Simulation summary

r2SCAN gives intermetallic Ba₂GaAl₂ [C2/m, No. 12] a mean interband ε″ (800–2500 nm) of 22. r2SCAN gives PrB₆ (praseodymium boride) [Pm3̄m, No. 221] a mean interband ε″ (800–2500 nm) of 1.8.